{"formula": "In2O3-SnO2-MgO glass (29.9 mol% SnO2 and 20.9 mol% MgO, balance In2O3)", "xc": "r²SCAN+rVV10", "remark": "a learned potential made the glass; this method failed its lab check; its conductivities tend to be low", "600 K thermal conductivity by the Allen-Feldman (AF) method [W m-1 K-1]": 0.908}